DFT results

With r2SCAN+rVV10, we obtain for the etch step F2(g) → F (on 1 O) + F (on 1 W) (F2 breaking its F-F bond) on clean monoclinic WO3(001) surface (surface area of 1.08 nm² per cell) a Bader charge of the reacting W atom at the transition state of 3.17 e and a Bader charge of the reacting O atom at the transition state of -0.69 e.